Calculated properties

In2AlAs3 (I-4m2) was studied in r2SCAN meta-GGA, where its G equals 33 GPa and its elastic modulus equals 85 GPa.
Sr3CdO4 (Pm-3m) was studied in HSE06 hybrid DFT, where its calculated E_gap equals 1.9 eV.
Within derived from AMSET without the carriers' screening of phonons (r²SCAN's bands fitted to HSE06's, with spin-orbit coupling), and from the phonons' Boltzmann equation (r²SCAN), HgBeS2 (I-42d) is found to have a peak p-type ZT at 600 K with the lattice thermal conductivity scaled from 300 K of 0.416.
CsKTiO3(10-1) surface (C2/c) was studied in r2SCAN meta-GGA, where its ionization potential equals 4.5 eV.
fresnoite-type Ba2VSi2O8 was studied in r²SCAN+U, where its G equals 44 GPa and its elastic modulus equals 114 GPa.
In3AlO6 (R-3) was studied in PBEsol, with HSE06's band energies, where its hole transport relaxation time τh equals 6 fs, its μp ∥ c (uniaxial crystal) equals 3 cm2/V·s, its hole mobility along the highest-mobility axis (full matrix elements) equals 3 cm2/V·s, its magnitude of the Seebeck coefficient at a hole concentration of 10¹⁸ cm⁻³ in that model equals 730 uV/K, its hole density-of-states effective mass (HSE06 bands) equals 11.70 mₑ and its in-plane (basal) mobility of electrons in a uniaxial crystal equals 400 cm2/V·s.
Within Boltzmann equation in r²SCAN, BaZn2(PO4)2 (P21/c) is found to have an off-diagonal share of the lattice thermal conductivity at 300 K from r2SCAN Boltzmann transport of 30.20 %, a lattice thermal conductivity anisotropy ratio κ_max/κ_min at 300 K (BTE, r2SCAN) of 1.33, a smallest principal value of the lattice thermal conductivity tensor at 300 K from the Boltzmann transport equation with r²SCAN of 1.01 W/(m·K), a ⟨Γ/ω⟩ (phonon BTE, r2SCAN, 300 K) of 4.56 % and an average lattice thermal conductivity at 300 K (r2SCAN) of 1.12 W/(m·K).
Within r²SCAN+U, BaNi2Sc8O15 (Cmc21) (remark: the magnetic order is undecided) is found to have a net magnetic moment μ of 0.0 μB/atom.